{"compound": "surface reaction Mo(CH2CHCHCH2)3(ads) + O(ads) → Mo(CH2CHCHCH2)2(CH2CHCCH2)(ads) + OH(ads) on Mo(110) bearing 9.1 preadsorbed O per nm²", "system": "slab cell with a surface area of 1.75 nm²", "method": "harmonic transition-state theory on RPBE//rev-vdW-DF2", "remark": "may be too fast, as any rise to the separated fragments isn't counted", "log10(k_f/s⁻¹) at 200 °C, per site at unit coverages": 6.2, "log10(k_f/s⁻¹) at 300 °C, per site at unit coverages": 7.7, "log10(k_f/s⁻¹) at 400 °C, per site at unit coverages": 8.9}
{"compound": "reaction Rh(hfac)(CO)2* → Rh(CF3C(O)CC(CF3)O)(CO)2* + H* on Rh(211) precovered with 1.1 hfac per nm²", "system": "1.78 nm² cell, hfac: hexafluoroacetylacetonate", "method": "harmonic transition-state theory on r²SCAN+rVV10//rev-vdW-DF2", "remark": "the same calculation in rev-vdW-DF2 missed its lab check on clean surfaces' barriers; a lower path, on which other bonds change too, may exist; the slab's lower magnetic state isn't used; may be too fast, as any rise to the separated fragments isn't counted", "log10(k_1/s⁻¹), forward step, T = 200 °C": -4.2, "log10(k_1/s⁻¹), forward step, T = 300 °C": -1.0, "log10(k_1/s⁻¹), forward step, T = 400 °C": 1.2, "log10(s_r) at 300 °C, with s_r the reactive sticking coefficient without blocking by the layer": 0.0}
{"compound": "surface reaction in which Ru(chd)* and O* give Ru* and cyclo[CH(O)CH2CH2CHCHCH]* on a Ru(10-11) slab", "system": "chd: 1,3-cyclohexadiene", "method": "harmonic transition-state theory on RPBE//rev-vdW-DF2", "remark": "an adsorbate's ring lies on the surface, and has nearly left its metal; the saddle is only one stage's, and another may be higher; DFT didn't follow the whole path", "log10(k_f/s⁻¹) at 200 °C, per site at unit coverages": -10.8, "log10(k_f/s⁻¹) at 300 °C, per site at unit coverages": -6.8, "log10(k_f/s⁻¹) at 400 °C, per site at unit coverages": -4.0}
{"compound": "cleavage of H2O* into OH* and H* on the (111) face of iridium predosed with 2.5 Me-amd per square nanometre", "system": "1.61 nm² cell, Me-amd: N,N'-dimethylacetamidinate", "method": "harmonic transition-state theory on RPBE//rev-vdW-DF2", "log10(k_1/s⁻¹), forward step, T = 200 °C": 0.7, "log10(k_1/s⁻¹), forward step, T = 300 °C": 2.5, "log10(k_1/s⁻¹), forward step, T = 400 °C": 3.8, "log10 of the reverse rate constant in s⁻¹ at 300 °C, per site at unit coverages": 8.7, "log10(s_r) at 300 °C, with s_r the reactive sticking coefficient without blocking by the layer": -8.7}
{"compound": "reaction Al(CH3CH(CH2)CH3)3* → Al(CH3CH(CH2)CH3)2* + CH3CH(CH2)CH3* on Al-terminated RuAl(100) precovered with 1.2 chd per nm²", "system": "1.61 nm² cell, chd: 1,3-cyclohexadiene", "method": "harmonic transition-state theory on optB88-vdW//rev-vdW-DF2", "remark": "the same calculation in rev-vdW-DF2 missed its lab check on clean surfaces' barriers; the path may rise further; only an estimate, as no saddle converged; may be too fast, as any rise to the separated fragments isn't counted", "log10(k_1/s⁻¹), forward step, T = 200 °C": 10.9, "log10(k_1/s⁻¹), forward step, T = 300 °C": 11.1, "log10(k_1/s⁻¹), forward step, T = 400 °C": 11.2}
{"compound": "reaction Al(C2H5)2I* → Al(C2H5)I* + C2H5* on Al/Cu-terminated θ-CuAl2(101)", "method": "harmonic transition-state theory on rev-vdW-DF2", "remark": "this method missed its lab check on barriers; a bond is so stretched that an adsorbate may be little more than its pieces; the barrier may be far too high, as the path may not begin at the reactant's lowest pose; no saddle was found on the path", "log10(k_1/s⁻¹), forward step, T = 200 °C": 7.4, "log10(k_1/s⁻¹), forward step, T = 300 °C": 8.4, "log10(k_1/s⁻¹), forward step, T = 400 °C": 9.1}
{"compound": "cyclo[C(CH2CH3)(SiCl2)CHCHCHCH](ads) → EtCp(ads) + SiCl2(ads) on NiSi(010) with Ni/Si termination (b < a < c setting)", "method": "harmonic transition-state theory on RPBE//rev-vdW-DF2", "remark": "may include a sideways shift of the top layer, which this method favours", "log10(k_1/s⁻¹), forward step, T = 200 °C": 2.1, "log10(k_1/s⁻¹), forward step, T = 300 °C": 4.0, "log10(k_1/s⁻¹), forward step, T = 400 °C": 5.4, "log10 of the reverse rate constant in s⁻¹ at 300 °C, per site at unit coverages": 0.8}
{"compound": "the reaction Al(Cp)* → Al* + (Cp)* on Al-terminated Ni2Al3(10-11)", "method": "harmonic transition-state theory on rev-vdW-DF2", "remark": "this method missed its lab check on barriers", "log10(k_1/s⁻¹), forward step, T = 200 °C": 9.8, "log10(k_1/s⁻¹), forward step, T = 300 °C": 10.1, "log10(k_1/s⁻¹), forward step, T = 400 °C": 10.4, "log10 of the reverse rate constant in s⁻¹ at 300 °C, per site at unit coverages": 4.5, "log10 of the reaction probability per incident gas molecule at 300 °C": 0.0}
{"compound": "COOH(ads) → CO(ads) + OH(ads) on Al-terminated ZrAl3-type ZrAl3(110)", "method": "harmonic transition-state theory on RPBE//rev-vdW-DF2", "log10(k_1/s⁻¹), forward step, T = 200 °C": 2.3, "log10(k_1/s⁻¹), forward step, T = 300 °C": 4.2, "log10(k_1/s⁻¹), forward step, T = 400 °C": 5.5, "log10 of the reverse rate constant in s⁻¹ at 300 °C, per site at unit coverages": -3.4}